Q: What does optB88-vdW give for MgGa2 (space group No. 194) (remark: doubtful: it includes the strain energy of another functional's geometry)?
A: The E_f is -0.12 eV atom⁻¹.
Experiment gives MgGa2 (phase not stated) a formation enthalpy of -27.72 kJ/mol (derived from measured fusion and liquid mixing enthalpies, fusion and mixing calorimetry).

Task: estimate the r2SCAN result for a neutral Ba-site vacancy (9-fold site) in Ba3LaFe2O9 (space group No. 164) (30-atom cell, from the pure elements) (remark: doubtful).
Answer: formation energy 7.98 eV